First-principles data

Within HISS, monoclinic K₂SbBr₅(100) (space group No. 5) (11.8 Å slab) is found to have an ionisation energy of 6.9 eV. Within PET-OMat-S (machine-learned potential), Zn on the Ga site (site 1 of 7) in monoclinic Ga₇P₂Sb₅ (space group No. 8) (1 out of 21) is found to have a substitutional energy of 0.4 eV. A neutral H interstitial in tetragonal Sr₃Fe₂O₄Cl₂ (space group No. 139) (33-atom supercell) was studied in DFT-HSE06, where its net μ_spin per cell equals 21 Bohr magnetons and its largest on-site spin moment equals 3.379 Bohr magnetons. tetragonal MnFe₅Ni₆ (space group No. 123) was studied in rev-vdW-DF2 (remark: doubtful: it includes the strain energy of another functional's geometry), where its E_f equals 0.0 eV atom⁻¹. The (100) surface of Ti2W2CN (space group I-4m2) (4.2 Å film) was studied in DFT-HSE06 (remark: doubtful: it includes the strain energy of another functional's geometry), where its E_surf equals 2.1 J m⁻². Within DFT-PBEsol, Ni substituting for Au in Cs5AuAs2 (space group R-3m) (1 in 4) is found to have a calculated ε(lowest unoccupied) − ε(highest occupied) of 0.000 eV. The (110) surface of Ga2SiSe (space group I-42d) (10.0 Å film) was studied in DFT (LDA) (remark: doubtful: it includes the strain energy of another functional's geometry), where its E_surf equals 0.8 J m⁻². Ga substituting for Al in IrCuAl2 (space group Fm-3m) (1 in 16) was studied in AM05, where its near-Fermi-level density of states (DOS, window half-width ≈ 0.4 eV) equals 0.375 states/eV per atom. Within DFT-r2SCAN, tetragonal Ti₄VBi₂ (space group No. 140) is found to have a softest optical mode frequency at q = 0 (negative if unstable) of 66.05 cm-1. monoclinic Mg₂ZrO₄(010) (space group No. 12) (6.6 Å slab) was studied in r2SCAN+rVV10, where its electron affinity equals 1.9 eV. Within DFT-PBEsol, monoclinic Co₂Cu₅ (space group No. 12) is found to have a separation of the closest pair of atoms of 2.430 Å. Within SG4, B on the Hg site in tiemannite (HgSe) (12.5% B doping) (remark: doubtful) is found to have a calculated widest band gap in the vicinity of the Fermi level of 0.345 eV. Experiment gives undoped HgSe (F-43m) a band gap of 0.0 eV (zero-gap material). Within DFT (LDA), tetragonal Mg₁₄InSn (space group No. 123) is found to have a near-Fermi-level density of states (DOS, window half-width ≈ 0.4 eV) of 0.410 states/eV per atom. Within DFT-r2SCAN, the (100) surface of TiMoCu (space group P4/nmm) (4.7 Å film) is found to have a calculated band gap of 0.0 eV. A neutral vacant Se site (next to 5 Pb and 1 Sn) in tetragonal Pb₃SnSe₄ (space group No. 139) (32-atom supercell) was studied in DFT-r2SCAN, where its mean radial displacement of the defect's first coordination shell (positive outward) equals -0.102 Å and its max. displacement of host atoms equals 0.450 Å. triclinic Si₂₇PC₄ (space group No. 1) (near configuration) was studied in DFT-r2SCAN, where its near-Fermi-level density of states (DOS, window half-width ≈ 0.4 eV) equals 0.132 states/eV per atom and its pair interaction energy (negative = attractive) equals 0.746 eV. Pt substituting for Ir (site 1 of 2) in W2Ir3Co3 (space group Amm2) (1 in 12) was studied in r2SCAN+rVV10, where its near-Fermi-level density of states (DOS, window half-width ≈ 0.4 eV) equals 0.546 states/eV per atom, its spin polarization near the Fermi level equals 9.94 %, its net μ_spin per cell equals 12.59 Bohr magnetons and its largest on-site spin moment equals 1.450 Bohr magnetons. tetragonal NbSi₇C₈ (space group No. 115) was studied in optB88-vdW, where its near-Fermi-level density of states (DOS, window half-width ≈ 0.4 eV) equals 0.271 states/eV per atom. Within sX-LDA, SnGe3SeTe3 (space group R3m) is found to have a calculated widest band gap in the vicinity of the Fermi level of 0.451 eV and a calculated ε(lowest unoccupied) − ε(highest occupied) of 0.451 eV. Within HISS, hexagonal CaInGe (space group No. 194) is found to have a C33 of 51.22 GPa, a C44 of 35.53 GPa and a Poisson's ratio (Voigt–Reuss–Hill average) of 0.245. Within EAM (force field), monoclinic Pd₈Au₃ (space group No. 12) (remark: without LO-TO splitting) is found to have a highest Γ-point phonon frequency of 184 cm-1. A neutral native Hf interstitial in orthorhombic Hf₄SiN₂ (space group No. 63) (42-atom supercell, referenced to the pure elements) was studied in DFT-r2SCAN, where its E_f equals 7.8 eV. Within DFT-r2SCAN, tetragonal Rh₂In₂Sn(100) (space group No. 127) (10.6 Å slab) is found to have a workfunction of 4.5 eV. Within DFT-r2SCAN, Cu on the Mg site (site 2 of 2) in orthorhombic Mg₃CdO₄ (space group No. 31) (1 out of 12) is found to have a net μ_spin per cell of 1 Bohr magnetons and a largest on-site spin moment of 0.687 Bohr magnetons. A neutral vacant Ta site (11-fold site) in orthorhombic TaRuB (space group No. 51) (36-atom supercell, referenced to the pure elements) was studied in DFT-PBEsol, where its E_f equals 3.8 eV. The (11-20) surface of MgCuAs (space group P3m1) (6.2 Å film) was studied in HSE03, where its calculated band gap equals 0.5 eV. B19 NbPt(100) (6.9 Å slab) was studied in DFT-r2SCAN, where its E_surf equals 2.3 J m⁻². orthorhombic GaAlAsSb(010) (space group No. 25) (6.3 Å slab) was studied in DFT-HSE06, where its ⟨dNN⟩ equals 2.533 Å, its slab thickness between the outermost nuclei equals 4.842 Å and its separation of the closest pair of atoms equals 2.455 Å. Pb on the In site in rhombohedral Au₃In₃Sb (space group No. 148) (1 out of 12) was studied in vdW-DF-C09 (remark: doubtful: it includes the strain energy of another functional's geometry), where its substitutional energy equals 0.2 eV. Within DFT-r2SCAN, rhombohedral Hf₂MoFe₃ (space group No. 166) (remark: not the ground state) is found to have a unit-cell edge length a of 5.048 Å and a c-axis lattice parameter of 12.55 Å. Within PET-OMat-S (machine-learned potential), V3C2 (space group Cmcm) is found to have a softest optical mode frequency at q = 0 (negative if unstable) of 179.0 cm-1. Within DFT-PBEsol, a (001) film of SrNi₄P₂ (roughly 9 angstroms thick, using the ordered phase's crystallographic axes, outermost strontium atoms replaced by calcium) is found to have a workfunction of 4.1 eV.